Calculated properties

With r2SCAN, we obtain for a neutral Ir monovacancy (V_{Ir}) in NbIrCu4 (space group F-43m, no. 216) (24-atom cell, chemical potentials of the pure elements) a ΔE_f of 3.60 eV. Calculations on a neutral In monovacancy (V_{In}) (next to 2 In, 6 Ni and 1 Sn) in Ni2InSn (space group Pmm2, no. 25) (24-atom cell, chemical potentials of the pure elements) with MS1 (remark: doubtful: it includes the strain energy of another functional's geometry) yield a ΔE_f of 1.94 eV. With r2SCAN, we obtain for a neutral Au-on-S antisite (Au_{S}) (3-fold site) in V2AuS4 (space group Imm2, no. 44) (35-atom cell, chemical potentials of the pure elements) a ΔE_f of 2.19 eV. Calculations on a neutral Al monovacancy (V_{Al}) (next to 9 Al, 1 Co and 4 Ru) in RuCo3CuAl3 (space group P4mm, no. 99) (32-atom cell, chemical potentials of the pure elements) with r2SCAN yield a ΔE_f of 2.86 eV. With r²SCAN+rVV10, we obtain for a neutral Ni monovacancy (V_{Ni}) (site 3 of 3) in Zr2PdNi3In2 (space group P-4m2, no. 115) (32-atom cell, chemical potentials of the pure elements) a ΔE_f of 0.61 eV. Calculations on a neutral Ir monovacancy (V_{Ir}) (site 3 of 3) in Ti6WIr5 (space group Cmmm, no. 65) (36-atom cell, chemical potentials of the pure elements) with LDA (remark: doubtful: it includes the strain energy of another functional's geometry) yield a ΔE_f of 2.14 eV. With r2SCAN, we obtain for a neutral Se vacancy (site 4 of 6) in Cd5ZnSe6 (space group P1) (24-atom cell, from the pure elements) a ΔE_f of 3.13 eV. Calculations on a neutral Se monovacancy (v_{Se}) (next to 2 Cr and 1 V) in V2Cr2GaSe8 (space group Imm2, no. 44) (26-atom cell, chemical potentials of the pure elements) with PET-OMat-S (machine-learned potential) yield a ΔE_f of 2.38 eV. With TM, we obtain for a neutral Na monovacancy (V_{Na}) (site 3 of 4) in Na4MgSi2Se6 (space group C2, no. 5) (26-atom cell, chemical potentials of the pure elements) (remark: doubtful: it includes the strain energy of another functional's geometry) a ΔE_f of 2.92 eV. With r2SCAN, we obtain for a neutral Al-on-Ga antisite (Al_{Ga}) in CoGa4Al (space group I4/mcm, no. 140) (24-atom cell, chemical potentials of the pure elements) a ΔE_f of -0.17 eV. Calculations on a neutral Ti monovacancy (V_{Ti}) in ordered Zr0.8Ti0.2In (space group P4/mmm, no. 123) (40-atom cell, chemical potentials of the pure elements) with SOGGA (remark: doubtful: it includes the strain energy of another functional's geometry) yield a ΔE_f of 1.24 eV. With HSE06, we obtain for a neutral P vacancy (5-fold site) in Y2Ni4CuP3 (space group P-4m2) (40-atom cell, from the pure elements) (remark: doubtful: it includes the strain energy of another functional's geometry) a ΔE_f of 2.81 eV. Calculations on a neutral Sn monovacancy (V_{Sn}) in a sheet of Sn2HfF8 (33-atom cell, chemical potentials of the pure elements) with r²SCAN+D3(BJ) yield a ΔE_f of 2.47 eV. With PET-OMat-S (machine-learned potential), we obtain for a neutral As vacancy in Sc3CAs (space group Cmcm) (30-atom cell, from the pure elements) a ΔE_f of 3.50 eV. With HSE06, we obtain for neutral interstitial C (C_{i}) in ScPtZn (space group P31m, no. 157) (27-atom cell, chemical potentials of the pure elements) (remark: doubtful: it includes the strain energy of another functional's geometry) a ΔE_f of 1.68 eV. With r2SCAN, we obtain for a neutral Cu monovacancy (V_{Cu}) (next to 10 Cu and 2 Si) in pentacopper silicide (space group P-62m, no. 189) (in the silicon-rich limit, using a cell of 36 atoms) a ΔE_f of 0.82 eV. Calculations on a neutral O interstitial in Al8NP7 (space group P-4m2) (64-atom cell, from the pure elements) with SevenNet-0 (machine-learned potential) yield a ΔE_f of -1.63 eV. With PBEsol, we obtain for a neutral Cu vacancy (site 3 of 3) in Mg2Cu5Ga4 (space group Fmmm) (33-atom cell, from the pure elements) a ΔE_f of 0.71 eV. With PBEsol, we obtain for a neutral Rh monovacancy (v_{Rh}) (next to 8 Rh and 4 V) in VRh6Ga (space group P4/mmm, no. 123) (32-atom cell, chemical potentials of the pure elements) a ΔE_f of 2.55 eV. Calculations on a neutral Se-on-S antisite (site 4 of 6) in Ti2Sn3S6Se4 (space group P3m1) (45-atom cell, from the pure elements) with HSE06+D3(BJ) (remark: doubtful: it includes the strain energy of another functional's geometry) yield a ΔE_f of 0.27 eV. Calculations on a neutral Na-on-Ti antisite (Na_{Ti}) in NaTi2Cl6 (space group P-31m, no. 162) (27-atom cell, chemical potentials of the pure elements) with MACE-MPA-0 (machine-learned potential) yield a ΔE_f of -0.89 eV. Calculations on a neutral Cu monovacancy (V_{Cu}) in CuGeF6 (space group P-1, no. 2) (32-atom cell, chemical potentials of the pure elements) with r²SCAN+D3(BJ)-ATM yield a ΔE_f of 5.33 eV. Calculations on a neutral Zr vacancy (next to 1 S, 4 Se and 1 Te) in a sheet of Zr3S2Se3Te (27-atom cell, from the pure elements) with SevenNet-l3i5 (machine-learned potential) yield a ΔE_f of 4.95 eV. With PET-OMat-S (machine-learned potential), we obtain for a neutral As-on-P antisite (As_{P}) in AsP3 (space group R3, no. 146) (in the arsenic-rich limit, using a cell of 36 atoms) a ΔE_f of 0.14 eV. With r²SCAN+rVV10, we obtain for a neutral Pt monovacancy (V_{Pt}) in Fe3PtNi4 (space group R-3m, no. 166) (32-atom cell, chemical potentials of the pure elements) (remark: doubtful: it includes the strain energy of another functional's geometry) a ΔE_f of 2.67 eV. Calculations on a neutral Zn vacancy (site 6 of 7) in CdZn7O8 (space group P3m1) (64-atom cell, from the pure elements) with MACE-MPA-0 (machine-learned potential) yield a ΔE_f of 4.18 eV. With PBEsol, we obtain for a neutral N vacancy (next to 6 In) in ScInN2 (space group Pmmm) (24-atom cell, from the pure elements) a ΔE_f of 1.75 eV. Calculations on a neutral Zn-on-Ni antisite in Zr3PtNi2Zn3 (space group P31m) (27-atom cell, from the pure elements) with SOGGA (remark: doubtful: it includes the strain energy of another functional's geometry) yield a ΔE_f of 0.35 eV. With HSE06, we obtain for neutral interstitial O (O_{i}) in MnAu2Al (space group P63/mmc, no. 194) (32-atom cell, chemical potentials of the pure elements) (remark: doubtful: it includes the strain energy of another functional's geometry) a ΔE_f of -2.12 eV. With r2SCAN, we obtain for a neutral In vacancy (site 1 of 2) in CsLaIn2Br6 (space group R3) (30-atom cell, from the pure elements) a ΔE_f of 1.22 eV. Calculations on a neutral Nb monovacancy (V_{Nb}) (site 1 of 2) in TiNb4WC4 (space group P-1, no. 2) (30-atom cell, chemical potentials of the pure elements) with HSE06 (remark: doubtful: it includes the strain energy of another functional's geometry) yield a ΔE_f of 4.75 eV. Calculations on a neutral Pd monovacancy (V_{Pd}) (9-fold site) in CaPd4Al6 (space group P-6m2, no. 187) (33-atom cell, chemical potentials of the pure elements) with r2SCAN yield a ΔE_f of 2.60 eV.